First-principles data

Task: estimate the PET-OMAD-S (machine-learned potential) result for InSc$_2$YN (P4/mmm).
Answer: lowest optical phonon at the zone centre (negative if imaginary) 112.2 cm⁻¹

Task: estimate the HSE06 result for SnZnCu$_2$SeTe$_3$ (Cm).
Answer: lowest optical phonon at the zone centre (negative if imaginary) 53.26 cm⁻¹

Q: What does r2SCAN give for PbSrP (P4/nmm) (pressure: 4.5 GPa)?
A: The lowest optical phonon at the zone centre (negative if imaginary) is 40.60 cm⁻¹.

Q: What does HSE06 give for TiAuZnAl (Pmmm)?
A: The lowest optical phonon at the zone centre (negative if imaginary) is 97.83 cm⁻¹.

Q: What does PBEsol give for ZnAgZr$_2$ (Pmm2)?
A: The lowest optical phonon at the zone centre (negative if imaginary) is 64.11 cm⁻¹, the electron-phonon coupling constant λ is 0.773 and the electrons' mean free path at 300 K is 3.268 nm.

Task: estimate the r2SCAN result for In$_3$SbTe$_2$ (Immm) (pressure: 0.5 GPa).
Answer: lowest optical phonon at the zone centre (negative if imaginary) 49.51 cm⁻¹

Task: estimate the r2SCAN result for InScS$_2$ (P6$_3$/mmc).
Answer: lowest optical phonon at the zone centre (negative if imaginary) 30.63 cm⁻¹

Q: What does LDA give for ordered In$_{0.5}$Al$_{0.5}$P (R3m)?
A: The lowest optical phonon at the zone centre (negative if imaginary) is 47.01 cm⁻¹.

Task: estimate the vdW-DF-C09 result for AsSeCl (P3m1) (+1.5% biaxial strain in the (0001) plane).
Answer: lowest optical phonon at the zone centre (negative if imaginary) 114.1 cm⁻¹

Q: What does HSE06 give for Ag$_2$CaP (Cm)?
A: The lowest optical phonon at the zone centre (negative if imaginary) is 51.07 cm⁻¹.

Task: estimate the HSE12s result for ZnSc2In (Pmmm).
Answer: lowest optical phonon at the zone centre (negative if imaginary) 115.9 cm⁻¹

Task: estimate the PET-OMat-S (machine-learned potential) result for CoHfGe$_2$ (P4/nmm) (+4.5% biaxial strain parallel to (110)).
Answer: lowest optical phonon at the zone centre (negative if imaginary) 66.51 cm⁻¹

Q: What does PBEsol give for W4GaGeC2 (P-6m2)?
A: The lowest optical phonon at the zone centre (negative if imaginary) is 57.57 cm⁻¹, the resistivity from phonons at 300 K (in the basal plane) is 24.00 μΩ cm, the resistivity from phonons at 300 K (along c) is 70.64 μΩ cm, the electron-phonon coupling constant λ is 0.825 and the electrons' mean free path at 300 K is 3.376 nm.

Task: estimate the Stillinger-Weber (force field) result for HgCd4STe4 (R3m) (+0.8% biaxial strain in the (0001) plane).
Answer: lowest optical phonon at the zone centre (negative if imaginary) 28.99 cm⁻¹

Task: estimate the PBEsol result for Ga2Al3As5 (I-4m2).
Answer: lowest optical phonon at the zone centre (negative if imaginary) 59.84 cm⁻¹, mean lattice thermal conductivity at 300 K 31.81 W/(m K), lattice thermal conductivity across the c axis at 300 K 36.87 W/(m K) and mean lattice thermal conductivity at 300 K with a single isotope of each element 32.12 W/(m K)

Task: estimate the MACE-MPA-0 (machine-learned potential) result for TlNa$_2$PBr$_6$ (R$\bar{3}$).
Answer: lowest optical phonon at the zone centre (negative if imaginary) 14.78 cm⁻¹

Q: What does PBEsol give for Al$_4$Ni$_3$Cu (Cmmm)?
A: The lowest optical phonon at the zone centre (negative if imaginary) is 129.3 cm⁻¹, the electron-phonon coupling constant λ is 0.263 and the electrons' mean free path at 300 K is 18.05 nm.

Task: estimate the r2SCAN result for Ti$_6$O (P$\bar{3}$1m) (uniaxial strain ε = +1.2% along [0001]).
Answer: lowest optical phonon at the zone centre (negative if imaginary) 151.6 cm⁻¹

Q: What does r2SCAN give for BeCdSSe (Pmn2$_1$) ((001) biaxial strain, ε$_∥$ = +2.4%, ε$_⊥$ = 0)?
A: The lowest optical phonon at the zone centre (negative if imaginary) is 50.43 cm⁻¹, the mean electronic relative permittivity is 5.607 and the long-wavelength refractive index (mean over directions) is 2.368.

Task: estimate the PET-OMAD-S (machine-learned potential) result for SeO$_2$ (Fdd2).
Answer: lowest optical phonon at the zone centre (negative if imaginary) 38.46 cm⁻¹

Q: What does PBEsol give for Pd$_4$S (P$\bar{4}$2$_1$c) (uniaxial strain ε = +3.6% along [100])?
A: The lowest optical phonon at the zone centre (negative if imaginary) is 59.96 cm⁻¹.

Task: estimate the r2SCAN result for alpha-GeTe (R3m).
Answer: lowest optical phonon at the zone centre (negative if imaginary) 104.7 cm⁻¹, mean lattice thermal conductivity at 300 K 3.347 W/(m K), lattice thermal conductivity across the c axis at 300 K 4.075 W/(m K), lattice thermal conductivity along the c axis at 300 K 1.891 W/(m K) and mean lattice thermal conductivity at 300 K with a single isotope of each element 3.441 W/(m K)
As measured, it has a thermal conductivity of 7 W/(m K) (300 K) and a thermal conductivity of 8 W/(m K) (rhombohedral, 300 K, total, p-type with high carrier concentration).

Q: What does MEAM (force field) give for Pd$_3$Co (P4/mmm) ((001) biaxial strain, ε$_∥$ = +2%, ε$_⊥$ = 0)?
A: The lowest optical phonon at the zone centre (negative if imaginary) is 94.01 cm⁻¹.

Q: What does r2SCAN give for zinc-blende InSb (F$\bar{4}$3m) (uniaxial strain ε = +2% along [110])?
A: The lowest optical phonon at the zone centre (negative if imaginary) is 170.2 cm⁻¹, the mean lattice thermal conductivity at 300 K is 15.55 W/(m K) and the mean lattice thermal conductivity at 300 K with a single isotope of each element is 15.66 W/(m K).
In experiments on unstrained InSb (zincblende, F-43m), the thermal conductivity is 17 W/(m K) (298 K).